First-principles data

RPBE on rescaled r2SCAN geometries run on tantalum mononitride (space group P-6m2, #187), self-supporting film (orientation (0001), thickness 1.3 nm), thickness 9 atomic layers, two Ta-terminated surfaces, plus an ordered top-side H adlayer, areal density 6.7 at./nm², T = 300 K, I ∥ [11-20] (remark: not checked against measurements; a slightly lower magnetic state may exist; for the clean film: functionals differ widely on its moments) finished: ballistic conductance normalised by that of the bare film for the same transport direction = 0.577
DFT-r2SCAN run on tantalum phosphide (space group I41md, #109), self-supporting film (orientation (001), thickness 0.57 nm), thickness: 4 atomic layers, termination: asymmetric (Ta on top), top-side adsorbate: ordered O at 9 atoms/nm², temperature: 300 K, transport axis: in-plane <100> with the lower conductance (remark: not checked against measurements; for the clean film: magnetic here, unlike the bulk, perhaps spuriously; for the clean film: functionals differ widely on its moments) finished: ballistic conductance normalised by that of the bare film for the same transport direction = 1.05
RPBE on rescaled r2SCAN geometries run on tantalum arsenide (space group I41md, #109), self-supporting film (orientation (001), thickness 1.17 nm), 8 atomic layers thick, inequivalent surfaces, Ta-terminated top covered by an ordered oxygen overlayer at 8.4 atoms nm⁻², T = 300 K, current ∥ the more conductive in-plane ⟨100⟩ axis (remark: not checked against measurements; for the clean film: a lower magnetic state may have been missed) finished: ballistic conductance normalised by that of the bare film for the same transport direction = 1.14